Simulation summary

cubic Hg$_{3}$CdTe$_{4}$ (P-43m, cubic) was studied in r2SCANh, where its theoretical energy band gap equals 0.34 eV.
Within r2SCAN+rVV10, triclinic Sr$_{3}$Ga$_{3}$N$_{5}$ (P-1, triclinic) is found to have a theoretical energy band gap of 1.89 eV.
orthorhombic Ba$_{2}$SiO$_{4}$ (Pnma, orthorhombic) was studied in HSE06, where its theoretical energy band gap equals 4.55 eV.
Within r2SCAN, YTa3O9 (P21) is found to have a theoretical energy band gap of 3.95 eV.
ilmenite-type ZnTiO3 (R-3) was studied in DD-RSH-CAM with spin-orbit coupling, where its theoretical energy band gap equals 5.90 eV. Experiment gives it a band gap of 3.1 eV.
Within HSE06, monoclinic PdIn$_{31}$S$_{32}$ (Cm, monoclinic) is found to have a theoretical energy band gap of 1.23 eV.
Within PBEsol, hexagonal LiCr$_{2}$B$_{6}$ (P6/mmm, hexagonal) is found to have a theoretical energy band gap of 0.00 eV.
Within HSE06, monoclinic Na$_{2}$Ti$_{6}$O$_{13}$ (C2/m, monoclinic) is found to have a theoretical energy band gap of 4.65 eV. Experiment gives Na2Ti6O13 (C2/m) a band gap of 3.5 eV (powder).